First-principles data

Task: estimate the LDA result for a neutral Si-on-Te antisite in TaSiTe (P4/nmm) (24-atom cell, from the pure elements) (remark: doubtful: it includes the strain energy of another functional's geometry).
Answer: E_form 1.31 eV

Task: estimate the r²SCAN result for a substitutional Ti impurity at the Y site in double perovskite Ba2YSbO6 (1 in 4).
Answer: net magnetic moment of the simulation cell (spin only) 1 Bohr magnetons and maximum atom-resolved spin moment 0.799 Bohr magnetons

Q: What does GAM give for the tetragonal intermetallic Ir5ZnAl4(101) surface (P4/mmm, tetragonal) (11.7 Å film)?
A: The mean density of states in a window of roughly ±0.2 eV centred on EF is 0.344 states/eV per atom.

Task: estimate the r²SCAN result for a neutral Ta vacancy in TaSn2S2Se4 (P3m1) (36-atom cell, from the pure elements) (remark: doubtful: it includes the strain energy of another functional's geometry).
Answer: E_form 2.94 eV

Q: What does SOGGA give for the monoclinic zinc tungsten oxide Zn2WO4(001) surface (C2/c, monoclinic) (10.8 Å film) (remark: doubtful: it includes the strain energy of another functional's geometry)?
A: The surface energy is 0.88 J m-2.

Task: estimate the GGA-PBEsol result for a neutral C interstitial in Pd5CuSe8 (I-4m2) (28-atom cell).
Answer: mean density of states in a window of roughly ±0.4 eV centred on EF 0.471 states/eV per atom

Q: What does r²SCAN+rVV10 give for the tetragonal intermetallic MgMo4Ir5(101) surface (P4/mmm, tetragonal) (11.0 Å film)?
A: The surface energy is 3.38 J m-2.

Task: estimate the RS-DDH result for a substitutional Zn impurity at the Al site in cubic double perovskite strontium aluminum tantalate (1 in 4) (remark: doubtful: the run may have ended in a false, metastable or unconverged electronic or spin state).
Answer: theoretical largest Eg near the Fermi energy 4.597 eV and theoretical HOMO-LUMO gap 0.000 eV

Q: What does LDA give for tetragonal intermetallic TiVRh2 (P4/mmm, tetragonal)?
A: The mean density of states in a window of roughly ±0.4 eV centred on EF is 1.295 states/eV per atom.

Q: What does r²SCAN+rVV10+SOC give for a neutral vacant Se site in tetragonal potassium scandium bismuth selenide K2Sc2Bi2Se (I4/mmm, tetragonal) (35-atom cell)?
A: The mean density of states in a window of roughly ±0.4 eV centred on EF is 0.287 states/eV per atom.

Task: estimate the r²SCAN result for the (010) surface of orthorhombic MnNiGe (Pnma) (7.3 Å film).
Answer: theoretical VBM–CBM gap 0.00 eV

Task: estimate the rev-vdW-DF2 result for a neutral Pt vacancy in IrPtCuAl (F-43m) (32-atom cell, from the pure elements) (remark: doubtful: it includes the strain energy of another functional's geometry).
Answer: E_form 1.56 eV

Q: What does HSE give for BeTe (F-43m)?
A: The atomic volume is 22.3 Å^3/atom.

Task: estimate the r²SCAN result for a substitutional Zn impurity at the Ge site (7-fold site) in rhombohedral yttrium platinum aluminum germanide Y2PtAl6Ge4 (R-3m, rhombohedral) (1 in 16) (remark: doubtful).
Answer: mean density of states in a window of roughly ±0.4 eV centred on EF 0.208 states/eV per atom

Q: What does PET-OMat-S (machine-learned potential) give for a substitutional Na impurity at the Hf site in tetragonal intermetallic YHfIr2 (P4/mmm, tetragonal) (1 in 8)?
A: The substitution energy is 2.82 eV.

Q: What does HSE give for hexagonal intermetallic ScHfZr6 (P-6m2, hexagonal)?
A: The mean density of states in a window of roughly ±0.4 eV centred on EF is 0.584 states/eV per atom.

Task: estimate the r²SCAN result for monoclinic indium gallium sulfide InGaS2 (C2/c, monoclinic).
Answer: E_form -0.69 eV/atom

Task: estimate the HSE result for monoclinic Pb7S3Se4 (C2/m, monoclinic).
Answer: theoretical direct gap Eg,dir 0.800 eV

Task: estimate the HSE result for a neutral interstitial N atom in monoclinic intermetallic Au4In (C2/m, monoclinic) (30-atom cell).
Answer: mean density of states in a window of roughly ±0.4 eV centred on EF 0.244 states/eV per atom

Task: estimate the PET-OMat-S (machine-learned potential) result for tetragonal manganese cobalt gallium carbide Mn2Co4Ga2C (I4/mmm, tetragonal).
Answer: Voigt–Reuss–Hill shear modulus 78.23 GPa, Hill Young's modulus EH 203.3 GPa, elastic stiffness coefficient c11 270.6 GPa, elastic stiffness coefficient c12 71.83 GPa, elastic stiffness coefficient c13 148.7 GPa and elastic stiffness coefficient c33 255.5 GPa

Task: estimate the r²SCAN+rVV10 result for WSeTe (C2/m).
Answer: mean density of states in a window of roughly ±0.2 eV centred on EF 0.227 states/eV per atom

Q: What does GGA-PBEsol give for the monoclinic intermetallic Ag3Al(100) surface (C2/m, monoclinic) (8.0 Å film) (remark: doubtful: the cells may differ in a second way, such as a distortion that only some of them made, so their differences needn't come from the stated change)?
A: The surface energy is 1.22 J m-2.

Q: What does HSE give for a substitutional C impurity at the P site (6-fold site) in hexagonal titanium cobalt phosphide TiCo6P4 (P-6m2, hexagonal) (1 in 12)?
A: The mean density of states in a window of roughly ±0.4 eV centred on EF is 0.333 states/eV per atom.

Task: estimate the SG4 result for the (10-10) surface of Hf6Sn2Ge (P-62m) (19.6 Å film) (remark: doubtful: it includes the strain energy of another functional's geometry).
Answer: surface energy 2.07 J m-2